Computed values

Task: estimate the transition-state theory on optB88-vdW//r2SCAN+rVV10 result for the reaction O-H* + SiH4 → O-SiH3* + H2 on model SiOCH: methylated a-SiO₂, 2.8 Si-CH₃ nm⁻², 1.4 OH nm⁻² (surface cell area 1.45 nm², p = 10 Pa) (remark: r2SCAN+rVV10 missed its lab check on sticking probabilities; one patch of a glass that a learned potential made; the slab may have a lower form).
Answer: Arrhenius activation energy of the reaction from the adsorbed state at 250 °C 1.62 eV, log10 k_fwd (k_fwd in s⁻¹, adsorbed reactant) at 250 °C -4.2, log10(k_−1/s⁻¹) for the reverse step at 250 °C -13.3 and log10 γ (γ = reaction probability per collision) at 250 °C -15.0

Q: What does transition-state theory on r2SCAN+rVV10 give for the reaction N-H* + Ru(EtCp)2 → N-Ru(EtCp)* + EtCpH (Ru(EtCp)2 = bis(ethylcyclopentadienyl)ruthenium) at a full inhibitor layer of benzotriazole (bound by benzotriazole + NH2* → C6H4N3* + NH3; 3.4 per nm²) on a-Si₃N₄ slab terminated by NH₂ (4.3 nm⁻²) and NH (4.3 nm⁻²) (surface cell area 1.16 nm², p = 10 Pa) (remark: not checked against measurements; a structure isn't fully relaxed; from a constrained structure, not a true saddle; its edge-sharing tetrahedra may be unusually reactive; one patch of a glass that a learned potential made; the slab has a lower form; with estimated vibrations)?
A: The Arrhenius activation energy of the reaction from the adsorbed state at 250 °C is 6.38 eV, the log₁₀ of the Arrhenius prefactor for the surface reaction starting from the adsorbed state, in s⁻¹, at 250 °C is 12.9, the log10 k_fwd (k_fwd in s⁻¹, adsorbed reactant) at 250 °C is -48.5 and the log10 γ (γ = reaction probability per collision) at 250 °C is -61.1.

Task: estimate the transition-state theory on r2SCAN+rVV10 result for the reaction Ru(tmm)(CO)3 → C7H5O3Ru* + H* (by C-H scission; Ru(tmm)(CO)3 = tricarbonyl(trimethylenemethane)ruthenium) at a full inhibitor layer of 3-hexyne (bound by hexyne → C6H9* + ½ H2; 3.4 per nm²), less one molecule per cell, on clean tungsten (110) surface (surface cell area 1.48 nm², p = 10 Pa) (remark: not checked against measurements; with estimated vibrations).
Answer: Arrhenius activation energy of the reaction from the adsorbed state at 250 °C 0.83 eV, log₁₀ of the Arrhenius prefactor for the surface reaction starting from the adsorbed state, in s⁻¹, at 250 °C 13.1, log10 k_fwd (k_fwd in s⁻¹, adsorbed reactant) at 250 °C 5.1, log10(k_−1/s⁻¹) for the reverse step at 250 °C 5.0 and log10 γ (γ = reaction probability per collision) at 250 °C -2.8

Q: What does transition-state theory on rev-vdW-DF2//r2SCAN+rVV10 give for the reaction Hf(OtBu)4 → C16H35HfO4* + H* (by C-H scission; Hf(OtBu)4 = tetrakis(tert-butoxo)hafnium) at a full inhibitor layer of pyridine (bound by pyridine → pyridine*; 2.5 per nm²), less one molecule per cell, on clean ruthenium (0001) surface (surface cell area 1.57 nm², p = 10 Pa) (remark: not checked against measurements; with estimated vibrations)?
A: The Arrhenius activation energy of the reaction from the adsorbed state at 250 °C is 0.62 eV, the log10 k_fwd (k_fwd in s⁻¹, adsorbed reactant) at 250 °C is 6.7, the log10(k_−1/s⁻¹) for the reverse step at 250 °C is 3.2 and the log10 γ (γ = reaction probability per collision) at 250 °C is -7.6.